crystal  space group  system  theory  result  measured
AcCaGe3  No. 63  -  r2SCAN meta-GGA  mass per unit volume 6.27 g cm⁻³; ΔE vs. competing phases 23 meV/atom; cohesive energy 4.16 eV atom⁻¹; D(EF) 0.48 per eV per atom  -
Sn3AuK  No. 107  -  GGA-PBE  mass per unit volume 6.68 g cm⁻³; cohesive energy 2.96 eV atom⁻¹; D(EF) 0.43 per eV per atom  -
HfZnF6  No. 148  -  r2SCAN+rVV10  mass per unit volume 5.59 g cm⁻³; ΔE vs. competing phases 29 meV/atom; cohesive energy 5.24 eV atom⁻¹  -
rocksalt strontium monoxide  -  -  r2SCAN meta-GGA  mass per unit volume 5.01 g cm⁻³; ΔE vs. competing phases -830 meV/atom; cohesive energy 5.29 eV atom⁻¹  density = 4.9 g/cm³, cohesive energy = 239.8 kcal/mol, or 5.199 eV per atom (rock salt)
Pt2W  No. 194  no spin  r2SCAN meta-GGA  mass per unit volume 20.56 g cm⁻³; cohesive energy 6.60 eV atom⁻¹; D(EF) 1.113 per eV per atom  -
GaY2I2  No. 166  -  optB86b-vdW  mass per unit volume 5.28 g cm⁻³; ΔE vs. competing phases 20 meV/atom; D(EF) 0.37 per eV per atom  -
RhBa3As  No. 156  -  r2SCAN meta-GGA  mass per unit volume 5.46 g cm⁻³; ΔE vs. competing phases 71 meV/atom; cohesive energy 3.60 eV atom⁻¹  -
Ag5CuPd2  No. 107  -  r2SCAN meta-GGA  mass per unit volume 10.64 g cm⁻³; ΔE vs. competing phases 38 meV/atom; cohesive energy 3.35 eV atom⁻¹; D(EF) 0.28 per eV per atom  -